First-principles data

At the PBEsol level, BaTaS₃ (101̄0) (#194) (6.0 Å thick layer) (remark: doubtful) shows a N(E) within ~0.2 eV of EF of 0.280 states/eV per atom. At the PBE level, CoAuSi₂ (#31) shows a N(E) within ~0.2 eV of EF of 0.351 states/eV per atom.